Simulation summary

(110)-oriented silicon with hydrogen surface termination outside the reaction site, band of the Ge-Si stretch of SiH2 bonded to Cl and Ge (one mode per cell) at the reacting site before the step SiH2Cl* → SiH* + HCl(g) (at two bonded surface atoms (Ge-SiH2Cl and Ge-H)), in-plane cell area of 1.3 nm²
functional: DFT (PBEsol)
remark: less sure, as it couples to atoms that were held
band position (harmonic approximation): 329 cm-1

surface-bound AlClI<sub>2</sub> on aluminum-terminated Ni<sub>2</sub>Al<sub>3</sub>(10-11)
functional: RPBE//rev-vdW-DF2
remark: the same calculation in rev-vdW-DF2 missed its lab check on binding energies
free energy of adsorption with harmonic vibrational contributions at 200 °C and 10 Pa: -0.62 eV
free energy of adsorption with harmonic vibrational contributions at 300 °C and 10 Pa: -0.35 eV
free energy of adsorption with harmonic vibrational contributions at 400 °C and 10 Pa: -0.09 eV

Ge (Fd-3m, No. 227), substitutional Mn on the Ge site at the 90° Shockley partial dislocation, Burgers vector 1/6⟨112⟩, line along ⟨110⟩, glide plane (111), core structure: glide set, with the single-period reconstruction, one defect per 16.1 Å of line
functional: HSE06 on r2SCAN geometries
remark: not checked against measurements; an electronic state is unsure
most stable charge state at the dislocation core with the Fermi level at mid-gap: -1 e
most stable charge state in the bulk with the Fermi level at mid-gap: -2 e
Fermi level above the bulk VBM at which the defect at the core changes between charge states 0 and -1: 0.16 eV
bulk defect level (+1/0) above E<sub>v</sub>: 0.00 eV
bulk defect level (0/-1) above E<sub>v</sub>: 0.16 eV
bulk defect level (-1/-2) above E<sub>v</sub>: 0.33 eV

(101) face of α-cristobalite (SiO<sub>2</sub>) bearing 4.9 single silanols (≡Si–OH) per square nanometre, reaction O-H* + In(NMe2)3 → O-In(NMe2)2* + HNMe2 (first ligand exchange), in-plane supercell area of 1.63 nm²
functional: r2SCAN+rVV10
remark: this method missed its lab check on barriers; no saddle was found; other bonds change too
effective activation barrier E<sub>eff</sub> (maximum height of any state above any preceding state, desorption included): 1.00 eV